formula & space group & case & functional & remark & result \\
\hline
TaRhPtZn & I-4m2, no. 119 & - & optB86b-vdW & - & electronic DOS in a window of about ±0.2 eV centered on the Fermi energy 0.363 states/eV per atom; mean Fermi speed 3.086 10⁵ m/s \\
NiAs-type SnCu & - & +4.5% shear strain between [0001] and [11-20] & r2SCAN meta-GGA & - & electronic DOS in a window of about ±0.2 eV centered on the Fermi energy 0.321 states/eV per atom; mean Fermi speed 11.65 10⁵ m/s; ΔE vs. the undeformed cell 6.205 meV per atom; τ_shear 2.423 GPa \\
Ca2FeWO6 & Fm-3m, no. 225 & - & v2-sregTM & doubtful: the run may have ended in a false, metastable or unconverged electronic or spin state & electronic DOS in a window of about ±0.2 eV centered on the Fermi energy 0.572 states/eV per atom; spin polarization P close to the Fermi level -32.09 %; largest atomic spin magnetic moment 1.905 Bohr magnetons \\
AuCd-type NbPt & - & - & SG4 & - & electronic DOS in a window of about ±0.2 eV centered on the Fermi energy 0.831 states/eV per atom; mean Fermi speed 4.123 10⁵ m/s \\
Cu2IrAg & Pmmm, no. 47 & - & rev-vdW-DF2 & - & electronic DOS in a window of about ±0.2 eV centered on the Fermi energy 0.894 states/eV per atom; mean Fermi speed 3.551 10⁵ m/s \\
L12 TiAl3 & Pm-3m & +1% biaxial strain in the (001) plane, other dimensions held & HSE06 hybrid DFT & - & electronic DOS in a window of about ±0.2 eV centered on the Fermi energy 0.501 states/eV per atom; mean Fermi speed 5.799 10⁵ m/s; ΔE vs. the undeformed cell 2.503 meV per atom; direction-averaged in-plane stress σ_ip (positive for tension) 2.583 GPa \\
D022 Pd3In & - & +2.25% uniaxial strain along [110], other dimensions held & HSE06 hybrid DFT & - & electronic DOS in a window of about ±0.2 eV centered on the Fermi energy 0.273 states/eV per atom; mean Fermi speed 9.320 10⁵ m/s; ΔE vs. the undeformed cell 4.942 meV per atom; uniaxial stress (tension positive) 4.211 GPa \\
Y2Sc2Ge2N & I4/mmm, no. 139 & - & BEEF-vdW & - & electronic DOS in a window of about ±0.2 eV centered on the Fermi energy 0.846 states/eV per atom \\
LaRuIn5 & P4/mmm, no. 123 & - & HSE06 hybrid DFT & - & electronic DOS in a window of about ±0.2 eV centered on the Fermi energy 0.304 states/eV per atom; polycrystalline shear modulus in the Voigt-Reuss-Hill approximation 46.23 GPa; aggregate Young's modulus Y (VRH) 115.1 GPa; C11 140.8 GPa; C12 37.67 GPa; C13 48.05 GPa \\
Sc3Al4Ge2 & P-62m, no. 189 & on the lattice of Y3Al4Ge2 & SCAN+rVV10 & - & electronic DOS in a window of about ±0.2 eV centered on the Fermi energy 0.560 states/eV per atom \\
InAl2P2Sb & P3m1 & - & r2SCAN meta-GGA & - & electronic DOS in a window of about ±0.2 eV centered on the Fermi energy 0.064 states/eV per atom \\
Ti2TaSn & Cmcm, no. 63 & - & DFT (PBEsol) & - & electronic DOS in a window of about ±0.2 eV centered on the Fermi energy 0.853 states/eV per atom; polycrystalline shear modulus in the Voigt-Reuss-Hill approximation 64.19 GPa; aggregate Young's modulus Y (VRH) 168.0 GPa; VRH Poisson's ratio 0.309; speed of sound (longitudinal, polycrystalline) 4.968 km/s; polycrystalline transverse sound velocity 2.613 km/s \\
WTiSiGe3 & C2, no. 5 & - & HSE06 hybrid DFT & - & electronic DOS in a window of about ±0.2 eV centered on the Fermi energy 0.230 states/eV per atom \\
HfZr2VN4 & I4/mmm, no. 139 & - & DFT (PBEsol) & not the ground state & electronic DOS in a window of about ±0.2 eV centered on the Fermi energy 0.457 states/eV per atom; spin polarization P close to the Fermi level 26.65 %; largest atomic spin magnetic moment 1.332 Bohr magnetons \\
GeSiC & Imm2 & -1.5% uniaxial strain along [100] & WC & - & electronic DOS in a window of about ±0.2 eV centered on the Fermi energy 0.184 states/eV per atom \\
MgLa3N & Pm-3m, no. 221 & on the lattice of MgY3N & r2SCAN meta-GGA & - & electronic DOS in a window of about ±0.2 eV centered on the Fermi energy 0.715 states/eV per atom \\